Calculated properties

With r2SCAN meta-GGA, we obtain for IrCu₂Zn₆ (P3̄m1) a Fermi-level density of states of 0.30 per eV per atom.

With r2SCAN meta-GGA, we obtain for BaPd₅Si₂ (Immm) a Fermi-level density of states of 0.42 per eV per atom.

With r2SCAN meta-GGA, we obtain for Ba₂Au₃Zn₄Al (P4̄m2) a Fermi-level density of states of 0.51 per eV per atom.

Calculations on Y₃AgAu (Cmcm) with r2SCAN meta-GGA yield a Fermi-level density of states of 0.54 per eV per atom.

With r2SCAN meta-GGA, we obtain for Y₁₁Co₄Ga₉ (Cmmm) a Fermi-level density of states of 0.48 per eV per atom.

Calculations on InGa₃Bi (C2/m) with r2SCAN meta-GGA yield a Fermi-level density of states of 0.37 per eV per atom.

With r2SCAN meta-GGA, we obtain for Mg3ZrAg4 (P4/mmm) a Fermi-level density of states of 0.39 per eV per atom.

Calculations on MoCo₂Zn (P4/mmm) with r2SCAN meta-GGA yield a Fermi-level density of states of 0.47 per eV per atom.

Calculations on Ca₂Ir₄CuGe₃ (P4̄m2) with r2SCAN meta-GGA yield a Fermi-level density of states of 0.34 per eV per atom.

With r2SCAN meta-GGA, we obtain for BaRh₂GaP (I4mm) a Fermi-level density of states of 0.21 per eV per atom.

With r2SCAN meta-GGA, we obtain for Mg₈In₂Ga (C2/m) a Fermi-level density of states of 0.36 per eV per atom.

With r2SCAN meta-GGA, we obtain for WMo₂Mn₅B₂ (P4/mbm) a Fermi-level density of states of 0.64 per eV per atom.